First-principles data

Q: What does DFT (PBE) give for a (010)-oriented monoclinic Hg$_3$Zn$_2$SeTe$_4$ surface [Cm] (9.0 Å slab)?
A: The IP is 5.13 eV.

Task: estimate the DFT-LDA result for a two-dimensional structure of orthorhombic Zr$_2$TiSnN$_4$Cl$_4$ [Fmm2] (layer count 1).
Answer: IP 6.82 eV

Q: What does DFT (PBE) give for a (110)-oriented cubic InBi surface [F$\bar{4}$3m] (9.5 Å slab)?
A: The IP is 4.09 eV.

Q: What does HSEsol give for a (100)-oriented monoclinic PdPtS$_2$ surface [P2/m] (9.2 Å slab)?
A: The IP is 6.24 eV.